Simulation summary

[DD-r²SCANH with spin-orbit coupling] ordered AlAs0.5P0.5 [I-42d, No. 122]: theoretical VBM–CBM gap = 2.37 eV
[HSE06] Ba2AuI4Br [C2/m, No. 12]: theoretical VBM–CBM gap = 4.29 eV
[HSEsol] Rb2CuInBr6 [R3, No. 146]: theoretical VBM–CBM gap = 2.24 eV
[PBE] ZrRu2S4 [Fd-3m, No. 227]: theoretical VBM–CBM gap = 0.20 eV